{"formula": "pristine rhodium (111) substrate", "case": "surface Rh atom (bonded to 2 H and 9 Rh; 0.1 Å above the adsorbate-free surface's top heavy atom; one of 2 alike) beside reacted Si2H6 (split into H2Si2 (on Rh) and 4 × H (on Rh)), coverage = 1.01/nm2", "xc": "PBEsol ΔSCF on r²SCAN+rVV10 geometries", "remark": "its lab check passed, but had no case like this; other products may be lower", "Rh 3d5/2 core-level binding energy relative to EF (calibrated against one experimental peak) [eV]": 306.83, "Rh 3d5/2 BE shift from the substrate signal [eV]": -0.39}